TPSS gives Ru7Au (C2/m) (close pair) a DOS within ~0.4 eV of EF of 0.965 states/eV per atom.